DFT results

[PBEsol on HSE06 geometries] zinc-blende GaAs (F-43m), substitutional oxygen impurity at the arsenic site (O_As), charge 0, spin 1/2, about C3v symmetry (remark: this charge is never the stable one): combined contribution of all arsenic atoms to the net spin magnetisation = 0.35 electrons, combined contribution of all gallium atoms to the net spin magnetisation = 0.56 electrons, combined contribution of all oxygen atoms to the net spin magnetisation = 0.08 electrons